Computed values

MACE-MPA-0 (machine-learned potential) run on N3NbTa2 (space group #46) finished: heat of formation = -1.02 eV per atom
LDA run on NbO9Ru2Sr3 (space group #65) (remark: doubtful: it includes the strain energy of another functional's geometry) finished: heat of formation = -2.56 eV per atom
GGA-PBEsol run on Co4MnNi3 (space group #115) finished: heat of formation = 0.00 eV per atom
LAK run on Ge3O2S2Ti3 (space group #5) (remark: doubtful: it includes the strain energy of another functional's geometry) finished: heat of formation = -0.98 eV per atom